Computed values

tetragonal TaAl3 (space group I4/mmm, tetragonal), D0₂₂, ideal shear in the (001)[010] system, relaxed (other stresses zero) by r2SCAN → G (small strain) 118 GPa
monoclinic ZrO2 (space group P21/c, monoclinic), baddeleyite form, lattice parameters a < b < c, monoclinic angle β = 99°, under (011)[100] shear stress only by r2SCAN → G (small strain) 97 GPa
cubic ScN (space group Fm-3m, cubic), sheared along [11-2] on (111), cell otherwise free to relax by r2SCAN → G (small strain) 161 GPa